{"formula": "orthorhombic MgTe(010)", "sg": "Pmmn", "case": "slab thickness = 7.0 Å", "xc": "r2SCAN meta-GGA", "surface energy γ [J m-2]": 0.30}
{"formula": "rhombohedral La3Pd2Ag(11-20)", "sg": "R-3c", "case": "slab thickness = 11.5 Å", "xc": "HSE06 hybrid DFT", "remark": "doubtful: it includes the strain energy of another functional's geometry", "surface energy γ [J m-2]": 0.82}
{"formula": "orthorhombic Fe4Co3PtNi2(010)", "sg": "Amm2", "case": "slab thickness = 7.2 Å", "xc": "GGA-PBEsol", "surface energy γ [J m-2]": 2.73}
{"formula": "Mg5CdS6", "sg": "C2/m", "case": "(010) surface, 11.1 Å film", "xc": "WC", "remark": "doubtful: it includes the strain energy of another functional's geometry", "surface energy γ [J m-2]": 1.04}